With r2SCAN meta-GGA, we obtain for an ordered Mg₂PtIn₀.₅Al₀.₅(11-20) slab (P-6m2, no. 187) (film thickness 4.5 Å) an average distance from each atom to its closest neighbor of 2.656 Å, a slab thickness between the outermost nuclei of 3.300 Å and a smallest interatomic separation of 2.405 Å.